First-principles data

| compound | space group | system | theory | remark | substitutional energy [eV] |
|---|---|---|---|---|---|
| Mn2Co4AlGe | R-3m | Fe substituting for Mn, 1 in 8 | SevenNet-0 (machine-learned potential) | - | 0.01 |
| tetragonal AlRu2Si | P4/mmm | Ir at the Ru position, 1 out of 16 | r2SCAN+SOC | doubtful: it includes the strain energy of another functional's geometry | -0.46 |
| rhombohedral AlCu2PtSc4 | R-3m | Ni at the Cu position, 1 out of 8 | optB86b-vdW | doubtful: it includes the strain energy of another functional's geometry | -0.37 |
| tetragonal GaGeMn | P4/nmm | vanadium at the Mn position, 1 out of 8 | PBEsol | - | -0.14 |
| monoclinic SbSe4Y5 | C2/m | P at the Se position (site 2 of 2), 1 out of 20 | SevenNet-l3i5 (machine-learned potential) | - | -0.40 |
| Sc5AlN6 | P-3m1 | Y substituting for Sc (site 3 of 3), 1 in 20 | r²SCAN | doubtful | 1.25 |
| monoclinic GaLa2Ni2 | C2/c | Zn at the Ga position, 1 out of 6 | r²SCAN | - | 0.69 |
| CdI2-type hafnium ditelluride | - | Ca at the Hf position, 1 out of 9 | PET-OMat-S (machine-learned potential) | doubtful: it includes the strain energy of another functional's geometry | 0.14 |
| triclinic S3Se5TaW3 | P1 | Bi at the W position (next to 1 S and 5 Se), 1 out of 6 | r2SCAN+rVV10 | - | 5.12 |
| MnFe2Pt2Ni | P4/mmm | Ag substituting for Fe (site 3 of 3), 1 in 16 | r2SCAN+rVV10 | not the ground state; doubtful: it includes the strain energy of another functional's geometry | 1.13 |
| PbS | P21/m | Al substituting for Pb (6-fold site), 1 in 16 | PBEsol | - | -0.52 |
| orthorhombic AlLa | Cmcm | Sn at the Al position (10-fold site), 1 out of 16 | PBEsol | - | -0.64 |